Computed values

Q: What does G0W0@ωB97X-D3(BJ)//ωB97X-D3(BJ) give for gaseous SiCl3(OtBu) (name: (tert-butoxy)trichlorosilane) (remark: not checked against measurements)?
A: The electron binding energy of occupied level 17, numbered downward from the highest with degenerate levels taken together is 22.9 eV, the electron binding energy of occupied level 18, numbered downward from the highest with degenerate levels taken together is 25.4 eV, the electron binding energy of occupied level 19, numbered downward from the highest with degenerate levels taken together is 25.6 eV, the electron binding energy of occupied level 20, numbered downward from the highest with degenerate levels taken together is 26.3 eV and the electron binding energy of occupied level 21, numbered downward from the highest with degenerate levels taken together is 31.8 eV.